PtPdSi2 (P21/m, monoclinic), under biaxial strain of +2.4% in the (010) plane by r2SCAN meta-GGA → lattice constant a 5.713 Å, lattice constant b 3.456 Å, lattice constant c 6.169 Å, density 9.753 g/cm³, mean distance to the nearest neighbour 2.446 Å, shortest distance from Pd to its first shell of neighbours 2.446 Å